Simulation summary

hybrid DFT (HSE06) predicts that S on N's site with added H near the interface of SiO2 on the polar faces of GaN (3.9 Å from the SiO2/Ga-face GaN(0001) interface (interface 1), on the GaN side) (remark: one site in one model; a metastable level; this method missed its lab check) has a +1/0 CTL relative to the GaN VBM of 1.99 eV.

HISS predicts that an O vacancy near the interface of Al2SiO5 on GaN(0001) (4.0 Å into the amorphous Al2SiO5 from interface 1, the Ga face, (0001), of GaN against Al2SiO5, at a site bonded to 2 Al + 1 Si) (remark: one site in one model; a metastable level in HSE06; a nearby site is lower; a lower state of another sort isn't counted; includes a wider rearrangement of the stack; the same calculation in HSE06 missed its lab check) has a +1/0 CTL relative to the GaN VBM of 2.57 eV.